Simulation summary

Calculations on CH₃CNHC* → CH₃CNC* + H* on Ru(0001) with optB88-vdW//rev-vdW-DF2 (remark: the same calculation in rev-vdW-DF2 missed its lab check) yield an activation barrier from the adsorbed reactant of 1.19 eV.